{"compound": "InGaAl₂B₂Sb₆", "space_group": "P1", "method": "BEEF-vdW", "remark": "doubtful: it includes the strain energy of another functional's geometry", "energy of mixing from GaAlBSb3 and InAlBSb3 in the Cm structure [meV/atom]": 1.819}